Calculated properties

r2SCAN meta-GGA predicts that Mg8CuZn2 (C2/m) has a mean Bader basin volume (Mg) of 8.8 Å³, a mean Bader basin volume (Cu) of 48.6 Å³ and a mean Bader basin volume (Zn) of 47.4 Å³.

r2SCAN meta-GGA gives Cr3NiB6 (Amm2) a mean Bader basin volume (Cr) of 8.3 Å³, a mean Bader basin volume (Ni) of 9.5 Å³ and a mean Bader basin volume (B) of 7.5 Å³.

r2SCAN meta-GGA predicts that FeNi4Cu2 (C2/m) has a mean Bader basin volume (Fe) of 10.2 Å³, a mean Bader basin volume (Ni) of 11.1 Å³ and a mean Bader basin volume (Cu) of 10.9 Å³.

r2SCAN meta-GGA gives TmMoO4Cl (C2/m) a mean Bader basin volume (Tm) of 12.3 Å³, a mean Bader basin volume (Mo) of 10.9 Å³, a mean Bader basin volume (O) of 15.6 Å³ and a mean Bader basin volume (Cl) of 29.9 Å³.

r2SCAN meta-GGA gives Hf3O3N2 (Cm) a mean Bader basin volume (Hf) of 10.7 Å³, a mean Bader basin volume (O) of 15.7 Å³ and a mean Bader basin volume (N) of 16.0 Å³.

r2SCAN meta-GGA predicts that Sc4Rh7P6 (Im-3m) has a mean Bader basin volume (Sc) of 9.9 Å³, a mean Bader basin volume (Rh) of 16.0 Å³ and a mean Bader basin volume (P) of 16.3 Å³.

r2SCAN meta-GGA predicts that CaCu4Ga8 (I4/mmm) has a mean Bader basin volume (Ca) of 13.3 Å³, a mean Bader basin volume (Cu) of 13.7 Å³ and a mean Bader basin volume (Ga) of 16.4 Å³.

r2SCAN+rVV10 predicts that RbAgUTe3 (Cmcm) has a mean Bader basin volume (Rb) of 28.5 Å³, a mean Bader basin volume (Ag) of 22.5 Å³, a mean Bader basin volume (U) of 22.6 Å³ and a mean Bader basin volume (Te) of 43.2 Å³.

r2SCAN+U gives NdCoB5O10 (P21/c) a mean Bader basin volume (Nd) of 15.6 Å³, a mean Bader basin volume (Co) of 9.9 Å³, a mean Bader basin volume (B) of 1.3 Å³ and a mean Bader basin volume (O) of 12.5 Å³.

r2SCAN+rVV10 predicts that SiSeS (P21/c) has a mean Bader basin volume (Si) of 7.1 Å³, a mean Bader basin volume (Se) of 35.6 Å³ and a mean Bader basin volume (S) of 32.3 Å³.

r2SCAN+U gives BaSr2CoO5 (I4/mcm) a mean Bader basin volume (Ba) of 22.9 Å³, a mean Bader basin volume (Sr) of 16.2 Å³, a mean Bader basin volume (Co) of 8.8 Å³ and a mean Bader basin volume (O) of 14.8 Å³.

r2SCAN+U predicts that vanadium dioxide (VO2) (C2/m) has a mean Bader basin volume (V) of 7.1 Å³ and a mean Bader basin volume (O) of 13.1 Å³.

r2SCAN meta-GGA predicts that LaOS (I4/mmm) has a mean Bader basin volume (La) of 20.1 Å³, a mean Bader basin volume (O) of 13.0 Å³ and a mean Bader basin volume (S) of 28.7 Å³.

r2SCAN+rVV10 predicts that C12H21NO3S (P21) has a mean Bader basin volume (C) of 8.3 Å³, a mean Bader basin volume (H) of 6.4 Å³, a mean Bader basin volume (O) of 17.7 Å³, a mean Bader basin volume (N) of 13.6 Å³ and a mean Bader basin volume (S) of 15.5 Å³.

r2SCAN meta-GGA gives Ca2CuGa7 (P-4m2) a mean Bader basin volume (Ca) of 14.4 Å³, a mean Bader basin volume (Cu) of 17.3 Å³ and a mean Bader basin volume (Ga) of 20.5 Å³.

r2SCAN+rVV10 predicts that C14H8N2O2 (P21/c) has a mean Bader basin volume (C) of 9.8 Å³, a mean Bader basin volume (H) of 6.5 Å³, a mean Bader basin volume (O) of 14.5 Å³ and a mean Bader basin volume (N) of 16.5 Å³.

r2SCAN meta-GGA predicts that La2NiAuZn (P21/m) has a mean Bader basin volume (La) of 23.5 Å³, a mean Bader basin volume (Ni) of 18.9 Å³, a mean Bader basin volume (Au) of 31.0 Å³ and a mean Bader basin volume (Zn) of 18.0 Å³.

r2SCAN meta-GGA gives La3Pd2Al9 (Immm) a mean Bader basin volume (La) of 22.5 Å³, a mean Bader basin volume (Pd) of 26.7 Å³ and a mean Bader basin volume (Al) of 18.3 Å³.

r2SCAN meta-GGA gives Nb6VNi (I4/mmm) a mean Bader basin volume (Nb) of 17.2 Å³, a mean Bader basin volume (V) of 13.5 Å³ and a mean Bader basin volume (Ni) of 16.2 Å³.

r2SCAN meta-GGA predicts that Ba3Bi2InO9 (P-3m1) has a mean Bader basin volume (Ba) of 23.5 Å³, a mean Bader basin volume (Bi) of 12.9 Å³, a mean Bader basin volume (In) of 11.1 Å³ and a mean Bader basin volume (O) of 14.2 Å³.

r2SCAN meta-GGA predicts that TiNbMoRh (P4mm) has a mean Bader basin volume (Ti) of 10.1 Å³, a mean Bader basin volume (Nb) of 14.2 Å³, a mean Bader basin volume (Mo) of 18.7 Å³ and a mean Bader basin volume (Rh) of 20.1 Å³.

r2SCAN meta-GGA predicts that LiCuP2O6 (C2/c) has a mean Bader basin volume (Li) of 3.1 Å³, a mean Bader basin volume (Cu) of 14.3 Å³, a mean Bader basin volume (P) of 2.9 Å³ and a mean Bader basin volume (O) of 16.1 Å³.

r2SCAN+rVV10 gives BaGdAuTe3 (Cmcm) a mean Bader basin volume (Ba) of 28.0 Å³, a mean Bader basin volume (Gd) of 18.5 Å³, a mean Bader basin volume (Au) of 26.0 Å³ and a mean Bader basin volume (Te) of 39.6 Å³.

r2SCAN+rVV10 gives plutonium monotelluride (PuTe) (Pm-3m) a mean Bader basin volume (Pu) of 23.6 Å³ and a mean Bader basin volume (Te) of 31.6 Å³.